Calculated properties

Formula	Theory	Remark	Volumetric mass density of the gate dielectric [g/cm3]	ε_inf (insulator)
interface between Y0.7Mg0.3O1.35 and 4H-SiC	DFT (r2SCAN)	a learned potential made the glass	4.52	3.58
interface between MgO and GaN	DFT (r2SCAN)	a learned potential made the glass	2.91	2.90
amorphous Ge0.5Nb0.5O1.93N0.21 on 4H-SiC	DFT (r2SCAN)	a learned potential made the glass	3.61	3.30
interface between Al0.6B0.4O0.6N0.6 and GaN	DFT (r2SCAN)	a learned potential made the glass	2.43	3.00
amorphous Si1O1.22N0.52 on 4H-SiC	DFT (r2SCAN)	a learned potential made the glass	2.41	2.59
interface between Sc0.7Nb0.3O1.8 and GaN	DFT (r2SCAN)	a learned potential made the glass	3.78	3.98
interface between AlNdO3 and GaN	DFT (r2SCAN)	a learned potential made the glass	5.13	3.41
interface between Al0.7Ti0.3O1.65 and GaN	DFT (r2SCAN)	a learned potential made the glass	3.06	3.24
interface between Al0.9Mg0.1O1.05N0.26 and GaN	DFT (r2SCAN)	a learned potential made the glass	2.85	2.92
interface between Y0.9Mg0.1O1.45 and 4H-SiC	DFT (r2SCAN)	a learned potential made the glass	4.70	3.64
amorphous Y2Zn2O5 on 4H-SiC	DFT (r2SCAN)	a learned potential made the glass	5.14	3.82
interface between ScO0.91N0.39 and GaN	DFT (r2SCAN)	a learned potential made the glass	3.66	5.08